Calculated properties

hybrid DFT (HSE06) gives Zn-site C in zinc blende ZnTe (uncharged) (remark: from a small supercell, whose images affect the defect strongly) a C-Te bond length (4 nearest Te atoms) of 2.45 Å and a force constant k of the C–Te stretch (4 nearest Te atoms) of 2.2 eV/Å².